Simulation summary

When the gas-phase reaction Ru(EtCp)(dmpd) → Ru(EtCp) + dmpd (dmpd: 2,4-dimethylpentadienyl) is calculated with r²SCAN-D4//PBE0-D3(BJ) (remark: not checked against measurements), the bond dissociation enthalpy (BDE) at 298 K is 499.0 kJ mol⁻¹.
We ran PBE0-D3(BJ) on the gas-phase reaction Sb(nPr)Cl2 → SbCl2 + nPr and found that its bond dissociation enthalpy (BDE) at 298 K is 230.6 kJ mol⁻¹ and its entropy of reaction, ΔS_rxn (T = 298 K, P = 1 bar) is 186 J/(mol K).
We ran PBE0-D3(BJ) on the gas-phase reaction SiCl3(acac) → SiCl2(acac) + Cl (acac: acetylacetonato) and found that its bond dissociation enthalpy (BDE) at 298 K is 276.6 kJ mol⁻¹ and its entropy of reaction, ΔS_rxn (T = 298 K, P = 1 bar) is 131 J/(mol K).
When the gas-phase reaction Y(SH)3 → Y(SH)2 + SH is calculated with PBE0-D3(BJ) (remark: not checked against measurements), the bond dissociation enthalpy (BDE) at 298 K is 392.6 kJ mol⁻¹ and the entropy of reaction, ΔS_rxn (T = 298 K, P = 1 bar) is 152 J/(mol K).
We ran CCSD(T)//PBE0-D3(BJ) on the gas-phase reaction GaH2(OMe) → GaH(OMe) + H (remark: not checked against measurements) and found that its bond dissociation enthalpy (BDE) at 298 K is 338.4 kJ mol⁻¹.
When the gas-phase reaction LaCl2(SMe) → LaCl2 + SMe is calculated with ωB97M-V//PBE0-D3(BJ) (remark: not checked against measurements), the bond dissociation enthalpy (BDE) at 298 K is 371.6 kJ mol⁻¹, the ΔG (298 K, 1 bar) is 327 kJ mol⁻¹, the ΔG (500 K, 1 bar) is 294 kJ mol⁻¹ and the ΔG (700 K, 1 bar) is 261 kJ mol⁻¹.
We ran r²SCAN-D4//PBE0-D3(BJ) on the gas-phase reaction GaF3(SMe2) → GaF3 + Me2S (remark: this method missed its lab check) and found that its bond dissociation enthalpy (BDE) at 298 K is 135.8 kJ mol⁻¹.
When the gas-phase reaction AlH2(OEt) → AlH(OEt) + H is calculated with ωB97M-V//PBE0-D3(BJ) (remark: not checked against measurements), the bond dissociation enthalpy (BDE) at 298 K is 360.1 kJ mol⁻¹, the ΔG (298 K, 1 bar) is 325 kJ mol⁻¹, the ΔG (500 K, 1 bar) is 301 kJ mol⁻¹ and the ΔG (700 K, 1 bar) is 276 kJ mol⁻¹.
When the gas-phase reaction SnH3Cl → SnH2Cl + H is calculated with ωB97M(2)//PBE0-D3(BJ), the bond dissociation enthalpy (BDE) at 298 K is 313.9 kJ mol⁻¹.
We ran ωB97M(2)//PBE0-D3(BJ) on the gas-phase reaction ZrF(OMe)3 → Zr(OMe)3 + F (remark: not checked against measurements) and found that its bond dissociation enthalpy (BDE) at 298 K is 642.4 kJ mol⁻¹.
We ran ωB97M(2)//PBE0-D3(BJ) on the gas-phase reaction As(tBu)Cl2 → AsCl2 + tBu and found that its bond dissociation enthalpy (BDE) at 298 K is 254.5 kJ mol⁻¹.
When the gas-phase reaction Al(vinyl)3 → Al(vinyl)2 + vinyl is calculated with ωB97M(2)//PBE0-D3(BJ) (remark: not checked against measurements), the bond dissociation enthalpy (BDE) at 298 K is 392.1 kJ mol⁻¹.
We ran ωB97M(2)//PBE0-D3(BJ) on the gas-phase reaction GeMeCl3 → GeMeCl2 + Cl and found that its bond dissociation enthalpy (BDE) at 298 K is 396.9 kJ mol⁻¹.
We ran r²SCAN-D4//PBE0-D3(BJ) on the gas-phase reaction InEt2(hmds) → InEt2 + hmds (hmds: bis(trimethylsilyl)amido) (remark: not checked against measurements) and found that its bond dissociation enthalpy (BDE) at 298 K is 326.6 kJ mol⁻¹.
We ran ωB97M(2)//PBE0-D3(BJ) on the gas-phase reaction RuCp(allyl)(CO) → Ru(allyl)(CO) + Cp (remark: not checked against measurements; far from the other functionals) and found that its bond dissociation enthalpy (BDE) at 298 K is 480.4 kJ mol⁻¹.
When the gas-phase reaction ZnMe(SiCl3) → ZnMe + SiCl3 is calculated with ωB97M-V//PBE0-D3(BJ), the bond dissociation enthalpy (BDE) at 298 K is 303.6 kJ mol⁻¹, the ΔG (298 K, 1 bar) is 256 kJ mol⁻¹, the ΔG (500 K, 1 bar) is 221 kJ mol⁻¹ and the ΔG (700 K, 1 bar) is 186 kJ mol⁻¹.
When the gas-phase reaction Sn(SiMe3)Cl3 → SnCl3 + SiMe3 is calculated with PBE0-D3(BJ), the bond dissociation enthalpy (BDE) at 298 K is 292.6 kJ mol⁻¹ and the entropy of reaction, ΔS_rxn (T = 298 K, P = 1 bar) is 172 J/(mol K).
When the gas-phase reaction TeBr2 → TeBr + Br is calculated with PBE0-D3(BJ) (remark: spin-orbit coupling is treated only roughly), the bond dissociation enthalpy (BDE) at 298 K is 204.4 kJ mol⁻¹ and the entropy of reaction, ΔS_rxn (T = 298 K, P = 1 bar) is 114 J/(mol K).
When the gas-phase reaction VFCl3 → VCl3 + F is calculated with r²SCAN-D4//PBE0-D3(BJ), the bond dissociation enthalpy (BDE) at 298 K is 479.1 kJ mol⁻¹.
When the gas-phase reaction NbCl5 → NbCl4 + Cl is calculated with CCSD(T)//PBE0-D3(BJ) (remark: not checked against measurements), the bond dissociation enthalpy (BDE) at 298 K is 274.9 kJ mol⁻¹.
We ran CCSD(T)//PBE0-D3(BJ) on the gas-phase reaction Fe(CO)4(SMe2) → Fe(CO)4 + Me2S (remark: a ground state's spin is unsure; a large T1 diagnostic) and found that its bond dissociation enthalpy (BDE) at 298 K is 155.9 kJ mol⁻¹.
We ran ωB97M-V//PBE0-D3(BJ) on the gas-phase reaction SnCl3(StBu) → SnCl3 + StBu (remark: not checked against measurements) and found that its bond dissociation enthalpy (BDE) at 298 K is 276.5 kJ mol⁻¹, its ΔG (298 K, 1 bar) is 222 kJ mol⁻¹, its ΔG (500 K, 1 bar) is 183 kJ mol⁻¹ and its ΔG (700 K, 1 bar) is 144 kJ mol⁻¹.
When the gas-phase reaction CrCl → Cr + Cl is calculated with ωB97M-V//PBE0-D3(BJ), the bond dissociation enthalpy (BDE) at 298 K is 382.8 kJ mol⁻¹, the ΔG (298 K, 1 bar) is 356 kJ mol⁻¹, the ΔG (500 K, 1 bar) is 338 kJ mol⁻¹ and the ΔG (700 K, 1 bar) is 320 kJ mol⁻¹.
We ran PBE0-D3(BJ) on the gas-phase reaction GaMe(OMe)2 → GaMe(OMe) + OMe (remark: not checked against measurements) and found that its bond dissociation enthalpy (BDE) at 298 K is 354.0 kJ mol⁻¹ and its entropy of reaction, ΔS_rxn (T = 298 K, P = 1 bar) is 169 J/(mol K).
We ran ωB97M-V//PBE0-D3(BJ) on the gas-phase reaction SiMe3(tBu) → SiMe3 + tBu and found that its bond dissociation enthalpy (BDE) at 298 K is 352.4 kJ mol⁻¹, its ΔG (298 K, 1 bar) is 291 kJ mol⁻¹, its ΔG (500 K, 1 bar) is 249 kJ mol⁻¹ and its ΔG (700 K, 1 bar) is 208 kJ mol⁻¹.
When the gas-phase reaction ZnCl(OtBu) → ZnCl + OtBu is calculated with ωB97M(2)//PBE0-D3(BJ) (remark: not checked against measurements), the bond dissociation enthalpy (BDE) at 298 K is 362.3 kJ mol⁻¹.
We ran r²SCAN-D4//PBE0-D3(BJ) on the gas-phase reaction LaCp3(PMe3) → LaCp3 + PMe3 (remark: not checked against measurements) and found that its bond dissociation enthalpy (BDE) at 298 K is 85.0 kJ mol⁻¹.
We ran CCSD(T)//PBE0-D3(BJ) on the gas-phase reaction HfF(NMe2)3 → HfF(NMe2)2 + NMe2 (remark: not checked against measurements) and found that its bond dissociation enthalpy (BDE) at 298 K is 395.7 kJ mol⁻¹.
When the gas-phase reaction Nb(NMe2)5 → Nb(NMe2)4 + NMe2 is calculated with r²SCAN-D4//PBE0-D3(BJ) (remark: not checked against measurements), the bond dissociation enthalpy (BDE) at 298 K is 212.9 kJ mol⁻¹.
We ran r²SCAN-D4//PBE0-D3(BJ) on the gas-phase reaction Co(EtCp)2 → Co(EtCp) + EtCp (remark: not checked against measurements; a ground state's spin is unsure) and found that its bond dissociation enthalpy (BDE) at 298 K is 389.2 kJ mol⁻¹.
We ran r²SCAN-D4//PBE0-D3(BJ) on the gas-phase reaction InH2(OEt) → InH(OEt) + H (remark: not checked against measurements) and found that its bond dissociation enthalpy (BDE) at 298 K is 277.4 kJ mol⁻¹.
We ran PBE0-D3(BJ) on the gas-phase reaction Fe(dmap)3 → Fe(dmap)2 + dmap (dmap: 1-dimethylamino-2-propoxo) (remark: not checked against measurements; a ground state's spin is unsure) and found that its bond dissociation enthalpy (BDE) at 298 K is 245.2 kJ mol⁻¹ and its entropy of reaction, ΔS_rxn (T = 298 K, P = 1 bar) is 222 J/(mol K).